| formula | symmetry | case | method | remark | result |
|---|---|---|---|---|---|
| gaseous osmium tetroxide (OsO4) | - | O atom (bonded to Os; one of 4 alike), free gas-phase molecule | all-electron r2SCAN ΔSCF on r2SCAN+rVV10 geometries | its lab check passed, but lacked some of these elements | core-level O 1s binding-energy shift (relative to O bonded to 2 H in gaseous H2O) -0.52 eV |
| Si | - | complex formed by a Sb substitutional and a Bi substitutional (SbSi–BiSi), spin state with total moment 0 μB for defect charge +2 and 1 μB for defect charge +1 | r2SCAN meta-GGA | the pair isn't bound at some charges; depends on the cell's size; such values missed their lab check | relaxation energy (charge +2, from the geometry of charge +1) 0.02 eV; Huang Rhys factor (charge +2, from the geometry of charge +1) 1.4; effective phonon energy (charge +2, along the +2/+1 configuration coordinate) 17 meV; relaxation energy (charge +1, from the geometry of charge +2) 0.02 eV; Huang Rhys factor (charge +1, from the geometry of charge +2) 1.3; effective phonon energy (charge +1, along the +2/+1 configuration coordinate) 15 meV |
| In-Ga-Zn oxide (amorphous, 2:3:1 metal atomic ratio) | - | O atom (bonded to 2 In and 1 Zn; 2.91 Å from the defect) at an O vacancy with one H 2.6 Å away (charge -1; as H on metal; the missing O was bonded to 3 In; the metals nearest to the vacant site are In at 1.5 Å, In at 2.0 Å, In at 2.3 Å, Ga at 3.1 Å and Zn at 3.2 Å) | r2SCAN meta-GGA | such values missed their lab check; a learned potential made the glass; metals trap two of the electrons, and in HSE06 such forms are almost never as stable as charge +1 | quadrupole coupling C_Q of ¹⁷O 5.14 MHz; field-gradient asymmetry η 0.80 |
| wurtzite BeO | P63mc | vacancy of O, net spin 1 μB at charge +1 and 0 μB at charge 0 | r2SCAN + one-dimensional multiphonon theory with HSE06 coupling | such values missed their lab check badly, and real capture can be far faster | direct multiphonon capture cross-section at 300 K (hole capture at charge 0) 4.3e-19 cm² |
| gallium zinc oxide (amorphous, 1 Ga per 1 Zn) | - | Zn atom (bonded to 5 O at 1.95 to 2.27 Å), undefected host, quenched structure no. 7 | r2SCAN with semicore states | such values missed their lab check; a learned potential made the glass | quadrupole coupling C_Q of ⁶⁷Zn -19.0 MHz |
| In-Ga-Zn oxide (amorphous, 1:2:1 metal atomic ratio) | - | In atom (bonded to 5 O; 2.97 Å from the defect) at interstitial H (charge +1; as a hydroxyl; nearest metals Ga at 2.5 Å, In at 2.7 Å, In at 3.0 Å, Zn at 3.0 Å and Ga at 3.1 Å) | LAK on r2SCAN geometries | such values missed their lab check, which had only other elements; a learned potential made the glass | quadrupole coupling C_Q of ¹¹⁵In -288 MHz |
| hydroxylated bixbyite Y2O3(111), with 3.1 bridging OH per nm² | - | C atom (in C5H7O2; bonded to 3 H and C; one of 2 alike) of reacted acetylacetone (enol) (split into C5H7O2 (on Y) and H (on O)), coverage 0.52 per nm² | r2SCAN ΔSCF on r2SCAN+rVV10 geometries | not checked against measurements; other products may be lower | core-level C 1s binding-energy shift (relative to C bonded to 3 H and C in gaseous Hacac, a mean over 2 such atoms) -1.51 eV; initial-state part of the C 1s shift (relative to C bonded to 3 H and C in gaseous Hacac, a mean over 2 such atoms) -0.30 eV; final-state (screening) part of the C 1s shift (relative to C bonded to 3 H and C in gaseous Hacac, a mean over 2 such atoms) -1.21 eV |
| surface reaction CH2CCHCCH* → CH2CCHCC* + H* over η2-CuAl(001) (Al/Cu termination, b < c < a setting) | - | - | rev-vdW-DF2 | not checked against measurements | reaction energy (each species adsorbed separately) 0.19 eV |